Computed values

Ba3 Bi1 Cs1 Sn1 (R3m), temperature: 600 by PET-OMat, anharmonic (SCPH), on a structure that the potential relaxed and DFT didn't => MLIP-based SCPH lowest static phonon frequency of the superlattice at 600 K 15 1/cm, static-limit frequency of the lowest-lying mode that doubles the unit cell, from SCPH at 600 K with a machine-learned force field 18 1/cm, static ω(Γ) of the lowest optical branch at T = 600 K (SCPH, MLIP) 32 1/cm, static-limit frequency of the softest q = 0 optical phonon (if polar) at 600 K from SCPH with a machine-learned force field 32 1/cm, anharmonicity measure σ including zero-point motion at 600 K from SCPH with a machine-learned potential 0.42, V(600 K) from SCPH with an ML potential 55.65 Å^3/atom
As2 Cs2 Pd1 (Cmcm), temperature: 600 by PET-OMat, anharmonic (SCPH), on a structure that the potential relaxed and DFT didn't => MLIP-based SCPH lowest static phonon frequency of the superlattice at 600 K 13 1/cm, static-limit frequency of the lowest-lying mode that doubles the unit cell, from SCPH at 600 K with a machine-learned force field 17 1/cm, static ω(Γ) of the lowest optical branch at T = 600 K (SCPH, MLIP) 22 1/cm, degree of anharmonicity σ at 600 K from SCPH with a machine-learning potential 0.43, V(600 K) from SCPH with an ML potential 37.88 Å^3/atom, SCPH phonon free energy at 600 K using a machine learning interatomic potential -269.9 meV/atom
Cd2 Hg1 Li3 Sb3 (I-4m2), temperature: 600 by PET-MAD, anharmonic (SCPH), on a structure that the potential relaxed and DFT didn't => MLIP-based SCPH lowest static phonon frequency of the superlattice at 600 K 15 1/cm, static-limit frequency of the lowest-lying mode that doubles the unit cell, from SCPH at 600 K with a machine-learned force field 20 1/cm, static ω(Γ) of the lowest optical branch at T = 600 K (SCPH, MLIP) 28 1/cm, static-limit frequency of the softest q = 0 optical phonon (if polar) at 600 K from SCPH with a machine-learned force field 28 1/cm, anharmonicity measure σ including zero-point motion at 600 K from SCPH with a machine-learned potential 0.47, V(600 K) from SCPH with an ML potential 25.81 Å^3/atom
Bi1 Cs2 K1 (P6_3/mmc), temperature: 600 by PET-OMat, anharmonic (SCPH), on a structure that the potential relaxed and DFT didn't => MLIP-based SCPH lowest static phonon frequency of the superlattice at 600 K 12 1/cm, static-limit frequency of the lowest-lying mode that doubles the unit cell, from SCPH at 600 K with a machine-learned force field 12 1/cm, static ω(Γ) of the lowest optical branch at T = 600 K (SCPH, MLIP) 22 1/cm, anharmonicity measure σ including zero-point motion at 600 K from SCPH with a machine-learned potential 0.50, V(600 K) from SCPH with an ML potential 60.13 Å^3/atom, SCPH phonon free energy at 600 K using a machine learning interatomic potential -342.4 meV/atom
Mg2AgSbTe (P3m1), temperature: 600 by PET-MAD, anharmonic (SCPH), on a structure that the potential relaxed and DFT didn't => MLIP-based SCPH lowest static phonon frequency of the superlattice at 600 K -7 1/cm, static-limit frequency of the lowest-lying mode that doubles the unit cell, from SCPH at 600 K with a machine-learned force field -7 1/cm, static ω(Γ) of the lowest optical branch at T = 600 K (SCPH, MLIP) 34 1/cm, static-limit frequency of the softest q = 0 optical phonon (if polar) at 600 K from SCPH with a machine-learned force field 34 1/cm, degree of anharmonicity σ at 600 K from SCPH with a machine-learning potential 0.49, V(600 K) from SCPH with an ML potential 27.40 Å^3/atom
Ba3 Bi1 K1 Sn1 (Pmc2_1), temperature: 600 by PET-OMat, anharmonic (SCPH), on a structure that the potential relaxed and DFT didn't => MLIP-based SCPH lowest static phonon frequency of the superlattice at 600 K 13 1/cm, static-limit frequency of the lowest-lying mode that doubles the unit cell, from SCPH at 600 K with a machine-learned force field 13 1/cm, static ω(Γ) of the lowest optical branch at T = 600 K (SCPH, MLIP) 31 1/cm, anharmonicity measure σ including zero-point motion at 600 K from SCPH with a machine-learned potential 0.41, V(600 K) from SCPH with an ML potential 47.72 Å^3/atom, SCPH phonon free energy at 600 K using a machine learning interatomic potential -295.9 meV/atom
AgPb3BiTe5 (R3m), temperature: 600 by PET-OMAD, anharmonic (SCPH), on a structure that the potential relaxed and DFT didn't => MLIP-based SCPH lowest static phonon frequency of the superlattice at 600 K 9 1/cm, static-limit frequency of the lowest-lying mode that doubles the unit cell, from SCPH at 600 K with a machine-learned force field 9 1/cm, static ω(Γ) of the lowest optical branch at T = 600 K (SCPH, MLIP) 24 1/cm, static-limit frequency of the softest q = 0 optical phonon (if polar) at 600 K from SCPH with a machine-learned force field 24 1/cm, degree of anharmonicity σ at 600 K from SCPH with a machine-learning potential 0.52, V(600 K) from SCPH with an ML potential 32.47 Å^3/atom
Ag1 Bi1 Ge3 Te5 (R3m), temperature: 600 by PET-OMat, anharmonic (SCPH), on a structure that the potential relaxed and DFT didn't => MLIP-based SCPH lowest static phonon frequency of the superlattice at 600 K -7 1/cm, static-limit frequency of the lowest-lying mode that doubles the unit cell, from SCPH at 600 K with a machine-learned force field -7 1/cm, static ω(Γ) of the lowest optical branch at T = 600 K (SCPH, MLIP) 23 1/cm, static-limit frequency of the softest q = 0 optical phonon (if polar) at 600 K from SCPH with a machine-learned force field 23 1/cm, degree of anharmonicity σ at 600 K from SCPH with a machine-learning potential 0.55, V(600 K) from SCPH with an ML potential 29.80 Å^3/atom